Formula	Case	Method	Remark	Result
amorphous In-Ga-O with In:Ga = 3:1	Ga atom (neighbours O at 1.82, 1.88 and 1.94 Å; H at 1.55 Å; nearest metal In at 2.75 Å; 1.55 Å from the defect) at interstitial H (charge -1; as H on metal; nearest metals Ga at 1.6 Å, In at 2.3 Å, In at 3.0 Å, Ga at 3.4 Å and In at 3.5 Å)	r²SCAN ΔSCF	not checked against measurements; a learned potential made the glass; usually not the lowest form at this charge; includes a lasting rearrangement of the glass; without the cell's charged background, about 0.2 eV higher per unit of positive charge	XPS chemical shift ΔE_b of the Ga 2p level relative to its mean in the defect-free film -0.21 eV
amorphous InGaZnO4 of low density (5.53 g/cm³)	metal atom (of those within 4 Å) whose 1s level changes most at interstitial H (charge +1)	HSE06 ΔSCF on r²SCAN geometries	not checked against measurements; a learned potential made the glass; without the cell's charged background, about 0.2 eV higher per unit of positive charge; some sites include a lasting rearrangement of the glass	ΔE_B(Ga 2p) relative to the Ga average in the defect-free film (mean of 12 sites where the atom is Ga) 0.25 eV; lowest shift in Ga 2p core-electron binding energy (ΔCEBE) among 12 gallium sites, measured from the gallium mean in the defect-free film -0.11 eV; ΔBE(Ga 2p) relative to the Ga mean in the defect-free film (max of 12 Ga sites) 0.75 eV; mean Ga 2p binding energy of the 9 sites bound to 4 O minus that of all Ga atoms in the defect-free film 0.31 eV; mean Ga 2p binding energy of the 3 sites bound to 5 O minus that of all Ga atoms in the defect-free film 0.09 eV; ΔE_B(In 3d) relative to the In average in the defect-free film (mean of 12 sites where the atom is In) 0.27 eV
amorphous In-Ga-Zn-O (In:Ga:Zn = 1:3:2)	Ga atom (with a share of the trapped electrons; neighbours O at 1.87, 1.92 and 1.93 Å; nearest metal Ga at 2.50 Å; 1.6 Å from the defect) at an O vacancy with one H 2.2 Å away (charge -1; as H on metal; the missing O was bonded to 3 Ga; the metals nearest to the vacant site are Ga at 1.6 Å, Ga at 1.6 Å, Ga at 2.5 Å, Ga at 3.2 Å and Ga at 3.3 Å)	LAK ΔSCF on r²SCAN geometries	not checked against measurements; a learned potential made the glass; metals trap two of the electrons, and in HSE06 such forms are almost never as stable as charge +1; without the cell's charged background, about 0.2 eV higher per unit of positive charge	XPS chemical shift ΔE_b of the Ga 2p level relative to its mean in the defect-free film 0.04 eV
GaAs	Ga-on-As antisite defect adjacent to an As vacancy defect, charge +1, atom: Ga with 3 As at 2.40 to 2.41 Å, 3.6 Å from the defect	PBEsol ΔSCF on r²SCAN geometries	such values missed their lab check, which had only other elements; one k-point can split like atoms by about 0.3 eV	Ga 2p core-level binding energy shift from the defect-free crystal 0.45 eV
amorphous In-Ga-Zn-O (In:Ga:Zn = 3:1:1)	Ga atom (with a share of the trapped electrons; neighbours O at 1.86, 1.90 and 1.91 Å; nearest metal In at 2.70 Å; 1.71 Å from the defect) at an O vacancy with one H 2.9 Å away (charge -1; as H on metal; the missing O was bonded to 2 In, 1 Ga and 1 Zn; the metals nearest to the vacant site are In at 1.4 Å, Ga at 1.7 Å, In at 2.5 Å, Zn at 2.5 Å and In at 3.6 Å)	HSE06 ΔSCF on r²SCAN geometries	not checked against measurements; a learned potential made the glass; metals trap two of the electrons, and in HSE06 such forms are almost never as stable as charge +1; without the cell's charged background, about 0.2 eV higher per unit of positive charge	XPS chemical shift ΔE_b of the Ga 2p level relative to its mean in the defect-free film -0.55 eV
amorphous In-Ga-Zn-O (In:Ga:Zn = 1:2:1)	Ga atom (with a share of the trapped electrons; neighbours O at 1.95, 2.01 and 2.14 Å; nearest metal Zn at 2.51 Å; 1.68 Å from the defect) at an O vacancy (charge 0; the missing O was bonded to 1 In, 1 Ga and 1 Zn; nearest metals Ga at 1.7 Å, Zn at 1.7 Å, In at 2.9 Å, Ga at 3.1 Å and Ga at 3.2 Å)	LAK ΔSCF on r²SCAN geometries	not checked against measurements; a learned potential made the glass; includes a lasting rearrangement of the glass	XPS chemical shift ΔE_b of the Ga 2p level relative to its mean in the defect-free film -0.04 eV
amorphous In-Ga-Zn oxide (In:Ga:Zn = 2:3:1)	Ga atom (with a share of the trapped electrons; neighbours O at 1.87, 1.89 and 1.93 Å; nearest metal In at 2.69 Å; 1.6 Å from the defect) at an O vacancy (charge 0; the missing O was bonded to 1 In and 2 Ga; nearest metals Ga at 1.6 Å, In at 1.7 Å, Ga at 2.8 Å, Ga at 3.2 Å and Ga at 3.6 Å)	LAK ΔSCF on r²SCAN geometries	not checked against measurements; a learned potential made the glass; includes a lasting rearrangement of the glass	XPS chemical shift ΔE_b of the Ga 2p level relative to its mean in the defect-free film -0.34 eV
amorphous In-Ga-O with In:Ga = 1:2	Ga atom (with a share of the trapped electrons; neighbours O at 1.87, 1.95 and 1.97 Å; nearest metal Ga at 2.42 Å; 1.6 Å from the defect) at an O vacancy (charge 0; the missing O was bonded to 3 Ga; nearest metals Ga at 1.4 Å, Ga at 1.6 Å, Ga at 2.3 Å, In at 3.2 Å and In at 3.7 Å)	HSE06 ΔSCF on r²SCAN geometries	not checked against measurements; a learned potential made the glass; includes a lasting rearrangement of the glass	XPS chemical shift ΔE_b of the Ga 2p level relative to its mean in the defect-free film -0.22 eV
amorphous Ga-Zn-O with Ga:Zn = 1:1	Ga atom (neighbours O at 1.82, 1.83, 1.85 and 1.88 Å; nearest metal Zn at 2.83 Å), no defects, quench #7	r²SCAN ΔSCF	not checked against measurements; a learned potential made the glass	XPS chemical shift ΔE_b of the Ga 2p level relative to its mean in the defect-free film 0.03 eV
amorphous In-Ga-Zn-O (In:Ga:Zn = 3:2:1)	Ga atom (with a share of the trapped electrons; neighbours O at 1.92, 1.95 and 2.04 Å; nearest metal In at 2.70 Å; 4.02 Å from the defect) at interstitial H (charge -1; as a hydroxyl; nearest metals Ga at 2.3 Å, In at 2.3 Å, In at 2.6 Å, In at 2.9 Å and Ga at 2.9 Å)	HSE06 ΔSCF on r²SCAN geometries	not checked against measurements; a learned potential made the glass; it may ionize in a larger cell; metals trap two of the electrons, and in HSE06 such forms are almost never as stable as charge +1; without the cell's charged background, about 0.2 eV higher per unit of positive charge	XPS chemical shift ΔE_b of the Ga 2p level relative to its mean in the defect-free film -0.85 eV
amorphous HfO2 on amorphous InGa3Zn2O8	Ga atom (bonded to 5 O at 1.84 to 2.08 Å; 2.5 Å from the defect's centre; 5.7 Å into the amorphous InGa3Zn2O8 from the other interface) at an O vacancy with added 2 H (charge +4; 6.2 Å into the amorphous InGa3Zn2O8 from the interface) in a stack	HSE06 ΔSCF	atoms' shifts narrowly missed their lab check; one small model of the interface; includes a wider rearrangement of the stack; atoms move off their sites; the passivant doesn't stay bonded at the defect	Ga 2p core-electron binding energy shift (ΔCEBE), zeroed at the interior average of the amorphous InGa3Zn2O8 film without the defect 0.62 eV
amorphous Al2O3 on amorphous In3GaZn2O8	Ga atom (bonded to 4 O at 1.81 to 1.87 Å; 3.4 Å from the defect's centre; 0.2 Å into the amorphous In3GaZn2O8 from the interface) at an O vacancy with added NH (charge +3; spin moment 1 μB; 1.0 Å into the amorphous In3GaZn2O8 from the interface) in a stack	r²SCAN ΔSCF on HSE06 geometries	atoms' shifts narrowly missed their lab check; one small model of the interface; the mean of any spin-split line; includes a wider rearrangement of the stack; atoms move off their sites	Ga 2p core-electron binding energy shift (ΔCEBE), zeroed at the interior average of the amorphous In3GaZn2O8 film without the defect 0.60 eV
amorphous In-Ga-O with In:Ga = 1:1	metal with a share of the trapped electrons at an O vacancy (charge 0)	r²SCAN ΔSCF	not checked against measurements; a learned potential made the glass; some sites may ionize in a larger cell; some sites aren't minima in HSE06; some sites include a lasting rearrangement of the glass	ΔE_B(Ga 2p) relative to the Ga average in the defect-free film (mean of 30 sites where the atom is Ga) -0.45 eV; lowest shift in Ga 2p core-electron binding energy (ΔCEBE) among 30 gallium sites, measured from the gallium mean in the defect-free film -1.03 eV; ΔBE(Ga 2p) relative to the Ga mean in the defect-free film (max of 30 Ga sites) -0.09 eV; 1σ of the Ga 2p CLS (N = 30 sites with Ga as that atom) 0.23 eV; mean Ga 2p binding energy of the 24 sites bound to 3 O minus that of all Ga atoms in the defect-free film -0.44 eV; mean Ga 2p binding energy of the 6 sites bound to 4 O minus that of all Ga atoms in the defect-free film -0.51 eV
coherently strained Al0.25Ga0.75N on GaN(0001)	Ga atom (bonded to 3 N at 1.91 to 1.93 Å and 1 O at 2.03 Å; bonded to the added O; 1.0 Å into the GaN from the interface at the Ga face (0001) of GaN) at an N vacancy with added O (charge +1; 1.6 Å into the GaN from the interface at the Ga face (0001) of GaN) in a stack	PBEsol ΔSCF on HSE06 geometries	atoms' shifts narrowly missed their lab check; one small model of the interface; the alloy is an ordered stand-in	Ga 2p XPS peak shift towards higher binding energy from the mean peak position inside defect-free GaN 0.89 eV; initial-state Ga 2p CLS vs. the mean line of the defect-free GaN interior 0.82 eV; Ga 2p CLS, final-state term (zero at the mean line inside defect-free GaN) 0.07 eV
amorphous Ga-Zn oxide (Ga:Zn = 1:2)	Ga atom (with a share of the trapped electrons; neighbours O at 1.87, 1.91 and 1.93 Å; nearest metal Zn at 2.51 Å; 1.66 Å from the defect) at an O vacancy (charge 0; the missing O was bonded to 1 Ga and 3 Zn; nearest metals Zn at 1.4 Å, Ga at 1.7 Å, Zn at 1.9 Å, Zn at 2.4 Å and Zn at 3.4 Å)	HSE06 ΔSCF on r²SCAN geometries	not checked against measurements; a learned potential made the glass	XPS chemical shift ΔE_b of the Ga 2p level relative to its mean in the defect-free film -0.63 eV
amorphous Ga-Zn-O with Ga:Zn = 2:1	Ga atom (with a share of the trapped electrons; neighbours O at 1.89, 1.90 and 1.99 Å; nearest metal Zn at 2.43 Å; 3.12 Å from the defect) at interstitial H (charge -1; as a hydroxyl; nearest metals Ga at 2.4 Å, Zn at 2.7 Å, Ga at 2.8 Å, Ga at 3.0 Å and Ga at 3.0 Å)	HSE06 ΔSCF on r²SCAN geometries	not checked against measurements; a learned potential made the glass; metals trap two of the electrons; without the cell's charged background, about 0.2 eV higher per unit of positive charge	XPS chemical shift ΔE_b of the Ga 2p level relative to its mean in the defect-free film -0.75 eV